* monoclinic ordered Co₃Ga₂Sn₁.₅Ge₀.₅ in C2, #5: PET-OMat-S (machine-learned potential) compression modulus 121 GPa
* triclinic ordered BaSn₀.₇₅Si₀.₂₅Ge in P1, #1: r²SCAN volume 30.7 Å³/atom
* trigonal Cr1 Mo2 in P3̄m1, #164, (0001) surface plane, 7.9 Å thin film: r²SCAN workfunction 3.94 eV
* hexagonal Au1 Bi1 Sr1 in P6₃mc, #186, (112̄0) surface plane, 9.6 Å thin film: HSE06 electron affinity 3.34 eV
* Hf3Zr3CN3 in P1, Sn substituting for Zr (next to 2 C and 4 N), 1 in 9: r²SCAN (remark: doubtful: the result may have an error that comes from the set-up or the analysis) lattice constant c 8.089 angstrom
* triclinic Au2 Cu3 Pt2 in P1̄, #2, (010) surface plane, 10.7 Å thin film: PBEsol specific surface energy 1.56 J m⁻²
* zinc-blende BePo in F4̄3m, #216, (110) surface plane, 6.2 Å thin film: HISS+SOC valence band maximum below the vacuum level 5.05 eV
* tetragonal Ag4 Au4 Pt1 in I4/mmm, #139: r²SCAN density of states N(E) averaged over approximately EF ± 0.2 eV 0.255 states/eV per atom
* monoclinic Mo1 N2 Ti2 Zr1 in P2/m, #10, neutral H interstitial, 24-atom cell, μi = μi(pure element): r²SCAN formation energy -0.40 eV
* tetragonal Cl2 Cu2 O5 Te2 in P4̄, #81, Cl-site S, 25% S doping: TASK (remark: not the ground state; doubtful: the moment doesn't fit the electron count, so bands are partly filled on this k-mesh) total spin moment per cell 1.985 Bohr magnetons, maximum local spin moment 0.616 Bohr magnetons
* monoclinic ordered MoS₀.₂₅Se₀.₂₅Te₁.₅ in Cm, #8, neutral Te on the Mo site (site 3 of 4), 24-atom supercell: r2SCAN+rVV10 mean radial shift ⟨Δr⟩ of the defect's first neighbours (negative if inward) 0.278 angstrom, largest displacement of a host atom 0.649 angstrom
* tetragonal Ag2 Pd5 Te1 in I4mm, #107, neutral Ag vacancy, 32-atom cell, μi = μi(pure element): r²SCAN formation energy 0.89 eV